First-principles data

* NiMnTi2O6 (R3): r2SCAN+U atomic volume 10 Å³ per atom
* CaCu2ZnO4 (P42/mmc): r²SCAN atomic volume 11 Å³ per atom
* ScTa6Ge (Cmcm): r²SCAN atomic volume 18 Å³ per atom
* Co5Pd3 (P4/mmm): r²SCAN atomic volume 13 Å³ per atom
* Cu3Ge2Sb5 (P3): r2SCAN+rVV10 atomic volume 24 Å³ per atom
* RhZrTe4 (Pmn21): r2SCAN+rVV10 atomic volume 28 Å³ per atom
* ZnZrN2 (Pna21): r²SCAN atomic volume 14 Å³ per atom
* CrRu3O8 (Cmmm): r²SCAN atomic volume 10 Å³ per atom
* NiGaTe (R-3m): r2SCAN+rVV10 atomic volume 19 Å³ per atom
* AsF (P21): r2SCAN+rVV10 atomic volume 18 Å³ per atom
* NaSr2ReO6 (P21/c): r²SCAN atomic volume 13 Å³ per atom
* BiCoO3 (bismuth cobaltate) (Pnma): r²SCAN atomic volume 11 Å³ per atom